{"compound": "amorphous Si3N4 surface with 4.3 NH2 nm⁻² and 4.3 NH nm⁻²", "system": "reaction [C5H7O2]* + TiCl4 → Cl* + [C5H7O2]TiCl3 at a full inhibitor layer of acetylacetone (enol) (bound by Hacac + NH2* → C5H7O2* + NH3; 3.4 per nm²), 1.16 nm² supercell, gas pressure 10 Pa", "method": "transition-state theory on rev-vdW-DF2//r2SCAN+rVV10", "remark": "not checked against measurements; its edge-sharing tetrahedra may be unusually reactive; one patch of a glass that a learned potential made; the slab has a lower form; with estimated vibrations", "Ea,des of the gaseous product at 250 °C (Arrhenius) [eV]": 0.77, "250 °C desorption rate constant of the gaseous product, as log10(k/s⁻¹)": 12.0}
{"compound": "amorphous SiO2 film surface with an areal OH density of 4.1/nm²", "system": "reaction O-H* + Ru(EtCp)(NC4H4) → O-Ru(EtCp)* + pyrrole (Ru(EtCp)(NC4H4) = (ethylcyclopentadienyl)(pyrrolyl)ruthenium) at a full inhibitor layer of bis(dimethylamino)dimethylsilane (bound by SiMe2(NMe2)2 + H* → SiC4H12N* + C2H7N; 2.1 per nm²), less one molecule per cell,, 1.45 nm² supercell, gas pressure 10 Pa", "method": "transition-state theory on HSE06-D3(BJ)//r2SCAN+rVV10", "remark": "not checked against measurements; one patch of a glass that a learned potential made; the reference layer relaxed to a lower form; the slab has a lower form; with estimated vibrations", "Ea,des of the gaseous product at 250 °C (Arrhenius) [eV]": 0.94, "250 °C desorption rate constant of the gaseous product, as log10(k/s⁻¹)": 8.7}